First-principles data

Crystal & Space group & System & Theory & Remark & Result \\
\hline
monoclinic HfO2 & P21/c & Nb on Hf's site, in its lowest form at each charge & r2SCAN & not checked against measurements & charge-state transition level (+/0) referenced to the VBM 3.14 eV; linear pressure coefficient of ε(+1/0) − E$_{VBM}$ 19 meV/GPa; d[E$_C$ − ε(+1/0)]/dP -14 meV/GPa \\
YAG (yttrium aluminum garnet) & - & substitutional niobium impurity at the aluminum site (Nb$_{Al}$), on the 16a site with 6 O neighbours at a mean 1.92 Å & DD-RSH-CAM & less sure for a partly filled d or f shell; the host's gap may be too wide & charge-state transition level (2+/+) referenced to the VBM 4.75 eV; charge-state transition level (2+/+) under the CBM 3.33 eV; charge-state transition level (+/0) referenced to the VBM 5.89 eV; charge-state transition level (+/0) under the CBM 2.19 eV; charge-state transition level (0/-) referenced to the VBM 6.94 eV; charge-state transition level (0/-) under the CBM 1.14 eV \\
wurtzite beryllia & P6$_3$mc, no. 186 & substitutional iron impurity at the beryllium site (Fe$_{Be}$) & HSE06 & less sure for a partly filled d or f shell; the host's gap may be too narrow; this method missed its lab check & charge-state transition level (+/0) referenced to the VBM 3.40 eV; charge-state transition level (+/0) under the CBM 6.17 eV; charge-state transition level (0/-) referenced to the VBM 6.70 eV; charge-state transition level (0/-) under the CBM 2.86 eV; charge-state transition level (-/2-) referenced to the VBM 8.88 eV; charge-state transition level (-/2-) under the CBM 0.69 eV \\
cuprite copper(I) oxide & - & interstitial hydrogen paired with a substitutional sodium impurity at the copper site (H$_{i}$–Na$_{Cu}$), in its lowest form at each charge & HSE06 & not checked against measurements & charge-state transition level (+/0) referenced to the VBM 0.93 eV \\
silicon carbodiimide nitride & Aea2, no. 41 & substitutional vanadium impurity at the carbon site & DD-RSH-CAM & not converged with the cell's size; less sure for a partly filled d or f shell; the carriers may be the host's own; a charge may not be stable; this method missed its lab check & charge-state transition level (2+/+) referenced to the VBM 1.02 eV; charge-state transition level (2+/+) under the CBM 6.44 eV \\
α-quartz GeO2 & P3121 & interstitial Ni & HSE06 & a lower state may be missing; less sure for a partly filled d or f shell; the host's gap may be too narrow; this method missed its lab check & charge-state transition level (2+/+) referenced to the VBM 3.07 eV; charge-state transition level (2+/+) under the CBM 2.52 eV; charge-state transition level (+/0) referenced to the VBM 5.22 eV; charge-state transition level (+/0) under the CBM 0.36 eV \\
Te on S's site beside a vacancy of S across the layer in free-standing monolayer 2H-WS$_2$ & - & - & rev-vdW-DF2 & such values missed their lab check & charge-state transition level (0/-) referenced to the VBM 1.77 eV; charge-state transition level (0/-) under the CBM 0.10 eV; (0/-1) charge transition level relative to the vacuum level -4.16 eV \\
substitutional point defect Ru_B in an unsupported h-BN monolayer & - & - & r2SCAN+rVV10 + spin-orbit coupling & such values missed their lab check & charge-state transition level (+/0) referenced to the VBM 0.22 eV; (+1/0) charge transition level relative to the vacuum level -5.82 eV; charge-state transition level (0/-) referenced to the VBM 3.57 eV; (0/-1) charge transition level relative to the vacuum level -2.47 eV \\
cubic calcium fluoride & - & substitutional rhenium impurity at the calcium site (Re$_{Ca}$) & DD-RSH-CAM & spin-orbit coupling matters here, and is left out; less sure for a partly filled d or f shell; the host's gap may be too wide & charge-state transition level (3+/2+) referenced to the VBM 5.81 eV; charge-state transition level (3+/2+) under the CBM 7.53 eV; charge-state transition level (2+/+) referenced to the VBM 7.32 eV; charge-state transition level (2+/+) under the CBM 6.02 eV; charge-state transition level (+/0) referenced to the VBM 9.31 eV; charge-state transition level (+/0) under the CBM 4.03 eV \\
MgO & Fm-3m & Sc on Mg's site next to a vacancy of O, in its lowest form at each charge & DD-r2SCAN & the pair may not be bound; not checked against measurements & charge-state transition level (2+/+) referenced to the VBM 4.35 eV; linear pressure coefficient of ε(+2/+1) − E$_{VBM}$ -13 meV/GPa; d[E$_C$ − ε(+2/+1)]/dP 78 meV/GPa \\
Sc_Se in free-standing monolayer 2H-WSe$_2$ & - & - & r2SCAN+rVV10 + spin-orbit coupling & such values missed their lab check & charge-state transition level (+/0) referenced to the VBM 0.00 eV; charge-state transition level (+/0) under the CBM 1.41 eV; (+1/0) charge transition level relative to the vacuum level -5.09 eV; charge-state transition level (0/-) referenced to the VBM 1.06 eV; charge-state transition level (0/-) under the CBM 0.35 eV; (0/-1) charge transition level relative to the vacuum level -4.03 eV \\
luzonite-type Ga$_{0.75}$Al$_{0.25}$As & - & substitutional platinum impurity at the aluminum site (Pt$_{Al}$), an ordered alloy & HSE06 & spin-orbit coupling matters here, and is left out; less sure for a partly filled d or f shell; a lower state may be missing & charge-state transition level (+/0) referenced to the VBM 0.39 eV; charge-state transition level (+/0) under the CBM 1.28 eV; charge-state transition level (0/-) referenced to the VBM 0.80 eV; charge-state transition level (0/-) under the CBM 0.88 eV; charge-state transition level (-/2-) referenced to the VBM 1.34 eV; charge-state transition level (-/2-) under the CBM 0.33 eV \\
wurtzite aluminum nitride & - & aluminum vacancy paired with a substitutional beryllium impurity at the aluminum site (V$_{Al}$–Be$_{Al}$), in its lowest form at each charge & DD-r2SCAN & the spin is unsure; the pair may not be bound; not checked against measurements & charge-state transition level (-/2-) referenced to the VBM 2.84 eV; linear pressure coefficient of ε(-1/-2) − E$_{VBM}$ 7 meV/GPa; d[E$_C$ − ε(-1/-2)]/dP 37 meV/GPa \\
alpha-Al2O3 & R-3c & Ga on Al's site next to a vacancy of O, net spin 0 μB at charge 0 and 1 μB at charge -1 & DD-r2SCAN & - & charge-state transition level (0/-) referenced to the VBM 8.27 eV; charge-state transition level (0/-) under the CBM 1.88 eV \\
alpha-quartz SiO2 & P3221 & S on O's site next to Zr on Si's site, net spin 1 μB at charge +3 and 0 μB at charge +2, in a metastable form at charge +2 & HISS & it has rearranged away from the named sites; an unsure charge correction; this method missed its lab check & charge-state transition level (3+/2+) referenced to the VBM 1.75 eV; charge-state transition level (3+/2+) under the CBM 7.22 eV \\
3R-molybdenum disulphide & - & substitutional potassium impurity at the molybdenum site (K$_{Mo}$) & HSE06 & - & charge-state transition level (-/2-) referenced to the VBM 0.69 eV; charge-state transition level (-/2-) under the CBM 0.61 eV \\
an extra In atom in amorphous Ga2O3 & - & mean over cells' lowest sites & r2SCAN & not checked against measurements; a learned potential made the glass; charge or spin leaves the guest in some cells; a charge between them is left out, as it didn't stay on the guest & charge-state transition level (3+/+) referenced to the VBM 1.91 eV \\
InAlP2 & P-4m2 & Pb on In's site & r2SCAN with HSE06 band edges & spin-orbit coupling matters here, and is left out; this method missed its lab check & charge-state transition level (+/0) referenced to the VBM 1.43 eV; charge-state transition level (+/0) under the CBM 0.83 eV; charge-state transition level (0/-) referenced to the VBM 1.85 eV; charge-state transition level (0/-) under the CBM 0.42 eV \\
alpha-molybdenum ditelluride & - & substitutional scandium impurity at the molybdenum site (Sc$_{Mo}$) & DD-RSH-CAM & less sure for a partly filled d or f shell; this method missed its lab check & charge-state transition level (0/-) referenced to the VBM 0.39 eV; charge-state transition level (0/-) under the CBM 0.75 eV; charge-state transition level (-/2-) referenced to the VBM 0.72 eV; charge-state transition level (-/2-) under the CBM 0.42 eV \\
m-zirconium dioxide & - & substitutional tantalum impurity at the zirconium site paired with a substitutional chlorine impurity at the oxygen site (Ta$_{Zr}$–Cl$_{O}$), in its lowest form at each charge & HSE06 & not checked against measurements & charge-state transition level (0/2-) referenced to the VBM 5.06 eV; linear pressure coefficient of ε(0/-2) − E$_{VBM}$ 17 meV/GPa; d[E$_C$ − ε(0/-2)]/dP -20 meV/GPa \\
zinc-blende indium(III) phosphide & F$\bar{4}$3m, no. 216 & phosphorus vacancy paired with a substitutional silicon impurity at the indium site (V$_{P}$–Si$_{In}$), in its lowest form at each charge & HSE06 & - & charge-state transition level (+/0) referenced to the VBM 0.75 eV; linear pressure coefficient of ε(+1/0) − E$_{VBM}$ -28 meV/GPa; d[E$_C$ − ε(+1/0)]/dP 116 meV/GPa \\
ordered AlSb$_{0.125}$As$_{0.875}$ & F$\bar{4}$3m, no. 216 & substitutional rhenium impurity at the aluminum site (Re$_{Al}$), an ordered alloy, on the 16e site with 3 As + 1 Sb neighbours at a mean 2.49 Å & HSE06 & spin-orbit coupling matters here, and is left out; less sure for a partly filled d or f shell & charge-state transition level (+/0) referenced to the VBM 0.65 eV; charge-state transition level (+/0) under the CBM 1.01 eV \\
wurtzite gallium(III) nitride & P6$_3$mc, no. 186 & nitrogen vacancy paired with a substitutional iron impurity at the gallium site (V$_{N}$–Fe$_{Ga}$), net spin 5 μB at charge +3 and 4 μB at charge +2, in a metastable form at charge +2 & HISS & this method missed its lab check & charge-state transition level (3+/2+) referenced to the VBM 0.51 eV; charge-state transition level (3+/2+) under the CBM 3.55 eV \\
Al$_7$BN$_8$ & Cm, no. 8 & interstitial manganese (Mn$_{i}$), an ordered alloy & HSE06 & a lower state may be missing; less sure for a partly filled d or f shell; the host's gap may be too narrow; this method missed its lab check & charge-state transition level (3+/2+) referenced to the VBM 0.64 eV; charge-state transition level (3+/2+) under the CBM 4.41 eV; charge-state transition level (2+/+) referenced to the VBM 2.00 eV; charge-state transition level (2+/+) under the CBM 3.05 eV; charge-state transition level (+/-) referenced to the VBM 3.54 eV; charge-state transition level (+/-) under the CBM 1.50 eV \\